amorphous InGaZnO4, O atom (bonded to 2 In and 2 Zn; to 2 In and 1 Zn without the defect; 2.40 Å from the defect) at interstitial H (charge -1; as H on metal; nearest metals Zn at 1.7 Å, Zn at 1.8 Å, In at 2.2 Å, Zn at 2.5 Å and In at 3.2 Å) | r2SCAN (remark: such values missed their lab check; a learned potential made the glass; usually not the lowest form at this charge) | ¹⁷O C_Q: -4.01 MHz | quadrupole asymmetry parameter η: 0.84
amorphous In-Ga-Zn-O (In:Ga:Zn = 3:1:2), O atom (bonded to 2 In and 2 Zn; 2.72 Å from the defect) at interstitial H (charge -1; as H on metal; nearest metals In at 1.8 Å, In at 2.0 Å, In at 2.8 Å, In at 3.0 Å and In at 3.4 Å) | r2SCAN (remark: such values missed their lab check; a learned potential made the glass; usually not the lowest form at this charge; includes a lasting rearrangement of the glass) | ¹⁷O C_Q: 1.54 MHz | quadrupole asymmetry parameter η: 0.85